Compound, Symmetry, Functional, Result
RbCuHfTe3, P21/m, r²SCAN+rVV10, E_above_hull 0.0 meV atom⁻¹; energy of cohesion 4.10 eV/atom; calculated density 6.32 g/cm^3; DFT+SOC formation energy -0.898 eV/atom
NaInTa(PO4)3, R3c, r2SCAN, average QTAIM charge of Na 0.91 e; average QTAIM charge of In 2.19 e; average QTAIM charge of Ta 3.15 e; average QTAIM charge of P 3.91 e; average QTAIM charge of O -1.50 e